r2SCAN+U run on rhombohedral CoCeF₆ (R3̄m, no. 166) finished: c-axis hole effective mass = 29 m_0